amorphous SiO2 with 4.1 OH per nm², carrying the product of O-H* + RuCpEt(CO)2 → O-Ru(C5H5)(CO)2* + C2H6, reaction Ru(C5H5)(CO)2* + H2 → RuH(C5H5)(CO)2* + H* (with that H on an atom that held the fragment, and then RuC7H6O2 leaves to the gas), 1.45 nm² cell, gas at 10 Pa
functional: transition-state theory on optB88-vdW//r2SCAN+rVV10
remark: not checked against measurements; an upper limit; one patch of a glass that a learned potential made; the precursor's own reaction is doubtful; the slab has a lower form
base-10 logarithm of the per-site net rate in s⁻¹ at 150 °C, assuming no competing reactions: -9.3
base-10 logarithm of the per-site net rate in s⁻¹ at 250 °C, assuming no competing reactions: -6.8
base-10 logarithm of the per-site net rate in s⁻¹ at 350 °C, assuming no competing reactions: -5.1
base-10 logarithm of the per-site net rate in s⁻¹ at 450 °C, assuming no competing reactions: -3.8

amorphous Si3N4 with 4.3×10¹⁴ cm⁻² NH2 and 4.3×10¹⁴ cm⁻² NH, reaction C2H7ClNSi* + H* → C2H8ClNSi at a full inhibitor layer of dichlorodimethylsilane (bound by SiMe2Cl2 + H* → SiC2H6Cl* + HCl; 2.6 per nm²), simulation cell cross-section 1.16 nm²
functional: transition-state theory on HSE06-D3(BJ)//r2SCAN+rVV10
remark: r2SCAN+rVV10 missed its lab check on layers' densities and losses; its edge-sharing tetrahedra may be unusually reactive; one patch of a glass that a learned potential made; the adsorbed product is no minimum; the loss may only thin the layer; the products lie above the transition state; the slab has a lower form
base-10 logarithm of the per-site net rate in s⁻¹ at 150 °C, assuming no competing reactions: -23.8
base-10 logarithm of the per-site net rate in s⁻¹ at 250 °C, assuming no competing reactions: -15.6
base-10 logarithm of the per-site net rate in s⁻¹ at 350 °C, assuming no competing reactions: -10.1
base-10 logarithm of the per-site net rate in s⁻¹ at 450 °C, assuming no competing reactions: -6.1

amorphous Al2O3 surface bearing 7.2 OH groups per nm², reaction [C4H10O3P]* + Mo(cht)(CO)3 → [C4H10O3P]Mo(cht)(CO)2* + CO (Mo(cht)(CO)3 = tricarbonyl(cycloheptatriene)molybdenum) at a full inhibitor layer of butylphosphonic acid (bound by BuPO3H2 + OH* → PC4H10O3* + H2O; 5.4 per nm²), 1.11 nm² slab cell, gas phase at 10 Pa
functional: transition-state theory on optB88-vdW//r2SCAN+rVV10
remark: not checked against measurements; a higher saddle may lie on the way; from a constrained structure, not a true saddle; one patch of a glass that a learned potential made; the reference layer relaxed to a lower form; the slab has a lower form; with estimated vibrations
base-10 logarithm of the per-site net rate in s⁻¹ at 150 °C, assuming no competing reactions: -25.1
base-10 logarithm of the per-site net rate in s⁻¹ at 250 °C, assuming no competing reactions: -20.7
base-10 logarithm of the per-site net rate in s⁻¹ at 350 °C, assuming no competing reactions: -17.7

clean (110) surface of tungsten, reaction [C2H5S]* + MoCl5 → Cl* + [C2H5S]MoCl4 at a full inhibitor layer of ethanethiol (bound by EtSH → C2H5S* + ½ H2; 6.1 per nm²), 1.48 nm² slab cell, gas phase at 10 Pa
functional: transition-state theory on r2SCAN+rVV10
remark: not checked against measurements; each molecule is taken to wait as the bound ion; the adsorbed precursor is ionized, so this holds only at about one per cell; with estimated vibrations
base-10 logarithm of the per-site net rate in s⁻¹ at 250 °C, assuming no competing reactions: -9.9
base-10 logarithm of the per-site net rate in s⁻¹ at 400 °C, assuming no competing reactions: -3.6
base-10 logarithm of the per-site net rate in s⁻¹ at 550 °C, assuming no competing reactions: -1.4

clean (0001) surface of ruthenium, reaction [C5H14NSi]* + Hf(MeCp)2Me(OMe) → Me* + [C5H14NSi]Hf(MeCp)2(OMe)* (Hf(MeCp)2Me(OMe) = methoxo(methyl)bis(methylcyclopentadienyl)hafnium) at a full inhibitor layer of (dimethylamino)trimethylsilane (bound by SiMe3(NMe2) → SiC5H14N* + ½ H2; 1.9 per nm²), 1.57 nm² slab cell, gas phase at 10 Pa
functional: transition-state theory on rev-vdW-DF2//r2SCAN+rVV10
remark: not checked against measurements; from a constrained structure, not a true saddle; the product can fall back, so it assumes a further step that takes 1 s; with estimated vibrations
base-10 logarithm of the per-site net rate in s⁻¹ at 150 °C, assuming no competing reactions: -27.3
base-10 logarithm of the per-site net rate in s⁻¹ at 250 °C, assuming no competing reactions: -23.0
base-10 logarithm of the per-site net rate in s⁻¹ at 350 °C, assuming no competing reactions: -20.9

amorphous HfO2 with 6.7 OH per nm², reaction O-H* + Ru(EtCp)2 → O-Ru(EtCp)* + EtCpH (Ru(EtCp)2 = bis(ethylcyclopentadienyl)ruthenium) at a full inhibitor layer of butylphosphonic acid (bound by BuPO3H2 + OH* → PC4H10O3* + H2O; 3.3 per nm²), 1.19 nm² cell, gas at 10 Pa
functional: transition-state theory on rev-vdW-DF2//r2SCAN+rVV10
remark: not checked against measurements; one patch of a glass that a learned potential made; with estimated vibrations
base-10 logarithm of the per-site net rate in s⁻¹ at 150 °C, assuming no competing reactions: -37.8
base-10 logarithm of the per-site net rate in s⁻¹ at 250 °C, assuming no competing reactions: -30.9
base-10 logarithm of the per-site net rate in s⁻¹ at 350 °C, assuming no competing reactions: -26.2

bare Cu(111), reaction HfCp(NMe2)3 → C11H22HfN3* + H* (by C-H scission; HfCp(NMe2)3 = (cyclopentadienyl)tris(dimethylamido)hafnium) at a full inhibitor layer of methanesulfonic acid (bound by MeSO3H → CH3SO3* + ½ H2; 5.4 per nm²), 1.48 nm² cell, gas at 10 Pa
functional: transition-state theory on optB88-vdW//r2SCAN+rVV10
remark: not checked against measurements; a spectator ligand has slipped on or left its metal; an unconfirmed saddle; assumes that the H is carried off; the inhibitors move aside, over an unknown barrier; the reference layer relaxed to a lower form; with estimated vibrations
base-10 logarithm of the per-site net rate in s⁻¹ at 150 °C, assuming no competing reactions: -12.6
base-10 logarithm of the per-site net rate in s⁻¹ at 250 °C, assuming no competing reactions: -10.7
base-10 logarithm of the per-site net rate in s⁻¹ at 350 °C, assuming no competing reactions: -9.4

clean TiN(100), reaction [C4H7O]* + Ru(tmm)(CO)3 → [C4H7O]Ru(tmm)(CO)2* + CO (Ru(tmm)(CO)3 = tricarbonyl(trimethylenemethane)ruthenium) at a full inhibitor layer of butanal (bound by butanal → C4H7O* + ½ H2; 5.6 per nm²), less one molecule per cell,, 1.78 nm² slab cell, gas phase at 10 Pa
functional: transition-state theory on rev-vdW-DF2//r2SCAN+rVV10
remark: not checked against measurements; from a constrained structure, not a true saddle; with estimated vibrations
base-10 logarithm of the per-site net rate in s⁻¹ at 150 °C, assuming no competing reactions: -27.6
base-10 logarithm of the per-site net rate in s⁻¹ at 250 °C, assuming no competing reactions: -22.8
base-10 logarithm of the per-site net rate in s⁻¹ at 350 °C, assuming no competing reactions: -19.5

clean (110) surface of molybdenum, reaction MoO2Cl2 → MoO2Cl2* (between the inhibitors) at a full inhibitor layer of 1-hexyne (bound by BuCCH → C6H9* + ½ H2; 5.9 per nm²), less one molecule per cell,, 1.54 nm² slab cell, gas phase at 10 Pa
functional: transition-state theory on r2SCAN+rVV10
remark: not checked against measurements; from a constrained structure, not a true saddle; the top may be a constrained point on the way into the layer; with estimated vibrations
base-10 logarithm of the per-site net rate in s⁻¹ at 250 °C, assuming no competing reactions: -1.0
base-10 logarithm of the per-site net rate in s⁻¹ at 400 °C, assuming no competing reactions: -0.9
base-10 logarithm of the per-site net rate in s⁻¹ at 550 °C, assuming no competing reactions: -0.8